the aqueous oxidation of the Si-Si bond of Si(OSiH3)2(SiH3)-SiH3 (a cluster model of silicon under its native oxide) by peracetic acid, 3 further explicit waters, etchant at 1 mol/L, multistep oxidation
functional: ωB97M-V/SMD//B3LYP-D4
remark: this method missed its lab check
gas-phase electronic component of the free-energy barrier at 25 °C: 21.9 kJ mol⁻¹
implicit-solvent correction to the activation free energy at 25 °C: -6.7 kJ mol⁻¹
zero-point component ΔE_ZPE of the Gibbs activation energy at 25 °C: 7.8 kJ mol⁻¹
thermal enthalpy contribution to the Gibbs free energy of activation at 25 °C: -4.6 kJ mol⁻¹
contribution of the entropy of activation to ΔG‡ at 25 °C (−TΔS‡): 69.6 kJ mol⁻¹

Si-H scission by HF (aq., SiH(GeH3)F-H cluster for SiGe), 3 further explicit waters, etchant at 1 mol/L, associative path
functional: ωB97M-V/SMD//B3LYP-D4
remark: this method missed its lab check
gas-phase electronic component of the free-energy barrier at 25 °C: 37.4 kJ mol⁻¹
implicit-solvent correction to the activation free energy at 25 °C: -16.4 kJ mol⁻¹
zero-point component ΔE_ZPE of the Gibbs activation energy at 25 °C: -4.0 kJ mol⁻¹
thermal enthalpy contribution to the Gibbs free energy of activation at 25 °C: 2.0 kJ mol⁻¹
contribution of the entropy of activation to ΔG‡ at 25 °C (−TΔS‡): 44.4 kJ mol⁻¹

attack of OH⁻, accompanied by N(CH3)4⁺, that cleaves the Si–O bond of Si(OSiH3)F2-OSiH3 (a molecular model of SiO2) in water, 3 further explicit waters, etchant at 1 mol/L, its parts already together, associative path
functional: ωB97M-V/SMD//B3LYP-D4
remark: this method missed its lab check
gas-phase electronic component of the free-energy barrier at 25 °C: 68.3 kJ mol⁻¹
implicit-solvent correction to the activation free energy at 25 °C: -1.3 kJ mol⁻¹
zero-point component ΔE_ZPE of the Gibbs activation energy at 25 °C: -3.2 kJ mol⁻¹
thermal enthalpy contribution to the Gibbs free energy of activation at 25 °C: -3.0 kJ mol⁻¹
contribution of the entropy of activation to ΔG‡ at 25 °C (−TΔS‡): 4.8 kJ mol⁻¹

aqueous cleavage of the Si-N bond of Si(SiH3)(NH2)2-NHSiH3 (a cluster model of silicon-rich nitride) by H3PO4, 3 further explicit waters, etchant at 1 mol/L, associative path
functional: ωB97M-V/SMD//B3LYP-D4
remark: this method missed its lab check; probably overstates the barrier, as another protonated group would leave first; ωB97M-V's Si-N barriers are far below those from measured etch rates
gas-phase electronic component of the free-energy barrier at 25 °C: 199.5 kJ mol⁻¹
implicit-solvent correction to the activation free energy at 25 °C: -126.4 kJ mol⁻¹
zero-point component ΔE_ZPE of the Gibbs activation energy at 25 °C: -11.4 kJ mol⁻¹
thermal enthalpy contribution to the Gibbs free energy of activation at 25 °C: -5.1 kJ mol⁻¹
contribution of the entropy of activation to ΔG‡ at 25 °C (−TΔS‡): 11.3 kJ mol⁻¹

Si-Si bond cleavage in SiH2(OH)-SiH3 (a cluster model of silicon) by OH⁻ in aqueous solution, 3 further explicit waters, etchant at 1 mol/L, associative path
functional: ωB97M-V/SMD//B3LYP-D4
remark: this method missed its lab check
gas-phase electronic component of the free-energy barrier at 25 °C: 36.1 kJ mol⁻¹
implicit-solvent correction to the activation free energy at 25 °C: 8.5 kJ mol⁻¹
zero-point component ΔE_ZPE of the Gibbs activation energy at 25 °C: -1.9 kJ mol⁻¹
thermal enthalpy contribution to the Gibbs free energy of activation at 25 °C: -4.9 kJ mol⁻¹
contribution of the entropy of activation to ΔG‡ at 25 °C (−TΔS‡): 12.2 kJ mol⁻¹

H3PO4-assisted hydrolysis of the Si–O bond in Si(OH)3-OAl(OH)2(H2O) (aluminum silicate cluster model) in aqueous solution, 3 further explicit waters, etchant at 1 mol/L, associative path
functional: ωB97M-V/SMD//B3LYP-D4
remark: this method missed its lab check; the metal has fewer neighbors than in many solids, so may react far more easily than its film; the metal may hold too few waters; forms with a further bridge, which can be much lower, were left out
gas-phase electronic component of the free-energy barrier at 25 °C: 169.6 kJ mol⁻¹
implicit-solvent correction to the activation free energy at 25 °C: -98.2 kJ mol⁻¹
zero-point component ΔE_ZPE of the Gibbs activation energy at 25 °C: -1.4 kJ mol⁻¹
thermal enthalpy contribution to the Gibbs free energy of activation at 25 °C: -3.5 kJ mol⁻¹
contribution of the entropy of activation to ΔG‡ at 25 °C (−TΔS‡): 7.6 kJ mol⁻¹

Si–C scission (cluster: SiF3-CH3, model for: low-k SiCOH, etchant: aq. F⁻), no further explicit waters, etchant at 1 mol/L, associative path
functional: ωB97M-V/SMD//B3LYP-D4
remark: this method missed its lab check; rough, as its top isn't a saddle; B3LYP-D4 and ωB97M-V disagree, so the saddle may be misplaced; with so few waters the separated reactants lie too high, so the etchant seems too reactive
gas-phase electronic component of the free-energy barrier at 25 °C: 306.5 kJ mol⁻¹
implicit-solvent correction to the activation free energy at 25 °C: -42.0 kJ mol⁻¹
zero-point component ΔE_ZPE of the Gibbs activation energy at 25 °C: -13.5 kJ mol⁻¹
thermal enthalpy contribution to the Gibbs free energy of activation at 25 °C: 3.4 kJ mol⁻¹
contribution of the entropy of activation to ΔG‡ at 25 °C (−TΔS‡): -9.1 kJ mol⁻¹

HF2⁻-mediated Ge–Si bond scission in the SiGe model cluster GeH2(OH)-SiH3 in water, 3 further explicit waters, etchant at 1 mol/L, direct path with no adduct
functional: ωB97M-V/SMD//B3LYP-D4
remark: this method missed its lab check; ωB97M-V's barriers for Ge and SiGe are far above those from measured etch rates
gas-phase electronic component of the free-energy barrier at 25 °C: 8.7 kJ mol⁻¹
implicit-solvent correction to the activation free energy at 25 °C: 81.0 kJ mol⁻¹
zero-point component ΔE_ZPE of the Gibbs activation energy at 25 °C: 4.1 kJ mol⁻¹
thermal enthalpy contribution to the Gibbs free energy of activation at 25 °C: -0.1 kJ mol⁻¹
contribution of the entropy of activation to ΔG‡ at 25 °C (−TΔS‡): 51.2 kJ mol⁻¹